Simulation summary

Within r2SCAN meta-GGA, LaPtAuSn₂ [P2₁/m, #11] is found to have an average interband contribution to Im(ε) in the 800–2500 nm range of 21.
WCrSi₂ [P4mm, #99] was studied in r2SCAN meta-GGA, where its average interband contribution to Im(ε) in the 800–2500 nm range equals 33.
Ag4Te2S [C2/m] was studied in r2SCAN meta-GGA, where its average interband contribution to Im(ε) in the 800–2500 nm range equals 7.2.
Ti₃TaTe₈ [R-3m, #166] was studied in r²SCAN+rVV10, where its average interband contribution to Im(ε) in the 800–2500 nm range equals 16.
Sc₂B₃C₂ [Cmmm, #65] was studied in r2SCAN meta-GGA, where its average interband contribution to Im(ε) in the 800–2500 nm range equals 11.
Within r2SCAN meta-GGA, HfZr₂Sn₄Sb₂ [C2, #5] is found to have an average interband contribution to Im(ε) in the 800–2500 nm range of 41.
Ni₂MnGe [Cmcm, #63] was studied in r2SCAN meta-GGA, where its average interband contribution to Im(ε) in the 800–2500 nm range equals 28.
Within r2SCAN meta-GGA, LaNiGa₃ [I-4m2, #119] is found to have an average interband contribution to Im(ε) in the 800–2500 nm range of 25.
Within r2SCAN meta-GGA, Sc₂IrSn [P4/mmm, #123] is found to have an average interband contribution to Im(ε) in the 800–2500 nm range of 28.
Within r2SCAN meta-GGA, Zr₄InGeC₂ [P-6m2, #187] is found to have an average interband contribution to Im(ε) in the 800–2500 nm range of 28.
La₂RhAg [P2₁/m, #11] was studied in r2SCAN meta-GGA, where its average interband contribution to Im(ε) in the 800–2500 nm range equals 29.
Y₅In₃ [P6₃/mcm, #193] was studied in r2SCAN meta-GGA, where its average interband contribution to Im(ε) in the 800–2500 nm range equals 28.
YbAl₂Si₂ [P-3m1, #164] was studied in r2SCAN meta-GGA, where its average interband contribution to Im(ε) in the 800–2500 nm range equals 12.
Within r2SCAN meta-GGA, Ti₃Pt₄ [R-3, #148] is found to have an average interband contribution to Im(ε) in the 800–2500 nm range of 45.
Within r2SCAN meta-GGA, ZrGa [I4₁/amd, #141] is found to have an average interband contribution to Im(ε) in the 800–2500 nm range of 28.
Within r2SCAN meta-GGA, Ti₃RhN [Cmcm, #63] is found to have an average interband contribution to Im(ε) in the 800–2500 nm range of 46.